Simulation summary

Q: What does DFT (r2SCAN) give for tetragonal As5Cu6Mg2 [I4/mmm, no. 139]?
A: The width of the hyperbolic region is 0.00 eV and the interband ε2 averaged over 800–2500 nm is 39.